N vacancy with added F near the interface of SiO2 on the polar faces of GaN, distance from interface 1 1.3 Å, within GaN, (0001) Ga-face in contact with SiO2 / HISS (remark: one site in one model; its depth differs with its charge; the same calculation in HSE06 missed its lab check) / transition level above valence band of GaN (+2/0) 2.52 eV